crystal, case, functional, remark, result
substrate-free (011̄1) slab of 6 cation planes cut from hexagonal La₂O₃ (space group P-3m1), "indexed on a 3.9 × 3.9 × 6.1 Å cell, 2×1 supercell, 3 O per face each replaced by 2 F, per 55 Å² cell", r2SCAN+rVV10, not checked against measurements, "distance between cation planes 1 and 2, counting inward from the surface (average of top and bottom faces) 3.050 Å; distance between cation planes 2 and 3, counting inward from the surface (average of top and bottom faces) 3.022 Å; distance between cation planes 3 and 4, counting inward from the surface (average of top and bottom faces) 2.959 Å"
freestanding (111)-oriented cubic fluorite CeO₂ (Fm-3m) film 5 cation layers thick, "NH groups replacing surface oxygen one for one, 3 per 51 Å² on each face", r2SCAN+rVV10, not checked against measurements, "distance between cation planes 1 and 2, counting inward from the surface (average of top and bottom faces) 3.124 Å; distance between cation planes 2 and 3, counting inward from the surface (average of top and bottom faces) 3.134 Å"
freestanding (101)-oriented rutile GeO₂ (P42/mnm) film 6 cation layers thick, "2×1 lateral supercell (A = 46 Å²), top and bottom surfaces each carrying 2 NH₃", r2SCAN+rVV10, not checked against measurements, "distance between cation planes 1 and 2, counting inward from the surface (average of top and bottom faces) 2.384 Å; distance between cation planes 2 and 3, counting inward from the surface (average of top and bottom faces) 2.417 Å; distance between cation planes 3 and 4, counting inward from the surface (average of top and bottom faces) 2.404 Å"
a free-standing (100) film of 8 cation layers cut from tetragonal (P42/nmc) Hf0.5Zr0.5O2, "indexed on a 3.6 × 3.6 × 5.2 Å cell, Hf and Zr in alternate planes, with 1 H2O taken up on each face per 37 Å² cell", r2SCAN+rVV10, not checked against measurements; it may have no barrier to the lower form; only metastable, "distance between cation planes 1 and 2, counting inward from the surface (average of top and bottom faces) 1.437 Å; distance between cation planes 2 and 3, counting inward from the surface (average of top and bottom faces) 2.056 Å; distance between cation planes 3 and 4, counting inward from the surface (average of top and bottom faces) 1.629 Å; distance between cation planes 4 and 5, counting inward from the surface (average of top and bottom faces) 1.943 Å"